| compound | space group | case | theory | remark | result | measured |
|---|---|---|---|---|---|---|
| tetragonal Zr2Si (dizirconium silicide) | I4/mcm | - | r2SCAN | - | calculated band gap 0.00 eV | band gap = 0 eV (tetragonal, metallic, no gap) |
| tetragonal Ir4Ti4LuGd | P4/nmm | m/n superlattice, m = 2, n = 2 | MACE-MPA-0 (machine-learned potential) | - | bulk modulus 134 GPa | - |
| CrC | P63/mmc | - | r2SCAN-L | doubtful: it includes the strain energy of another functional's geometry | formation energy 0.01 eV/atom | - |
| CdCN2 | R-3m | - | HSE03 | - | calculated band gap 3.38 eV | - |
| orthorhombic NiCuAg2 | Cmm2 | m/n superlattice, m = 2, n = 2 | PBEsol+SOC | - | density of states within about 0.4 eV of the Fermi level 0.663 states/eV per atom | - |
| trigonal ordered Ba0.5Sr0.5NiS3 | P-3m1 | m/n superlattice, m = 2, n = 2 | r2SCAN | - | calculated band gap 0.00 eV | - |
| tetragonal PtNi3 | I4/mmm | - | PBEsol+DMFT | - | largest lasting moment of a d shell in the paramagnet 0.312 μB; largest instantaneous moment of a d shell 1.053 μB; mass enhancement of the quasiparticles 1.923 | - |
| rhombohedral Al3Ni2CoRu2 | R3m | - | HSE06 | - | calculated band gap 0.00 eV | - |
| tetragonal PdPtSi | P4/nmm | - | LDA | doubtful: it includes the strain energy of another functional's geometry | formation energy -0.63 eV/atom | - |
| Ga2Bi2SeS | Cm | 1 + 1 superlattice | MS0 | doubtful: it includes the strain energy of another functional's geometry | formation energy -0.30 eV/atom | - |
| SnAsSe3 | - | 2D sheet, bilayer, one layer rotated by 180°, Se directly above Se | HSE06+D3(BJ) | - | work function 5.18 eV | - |
| monoclinic Nb2S3 | P21/m | - | GFN1-xTB (tight binding) | - | volume 16.7 Å³/atom | - |
| orthorhombic Pt3Pd3Nb2 | Pmmm | m/n superlattice, m = 1, n = 1 | BEEF-vdW | - | density of states within about 0.4 eV of the Fermi level 0.530 states/eV per atom | - |
| tetragonal MoCrB | P4/nbm | m/n superlattice, m = 2, n = 2 | r2SCAN+rVV10 | - | volume 10.7 Å³/atom | - |
| cubic CdNd | Pm-3m | - | LDA | - | magnetic moment 2.02 μB/atom | - |
| NbMo2Co3 | P-6m2 | - | r2SCAN | - | magnetic moment 0.45 μB/atom | - |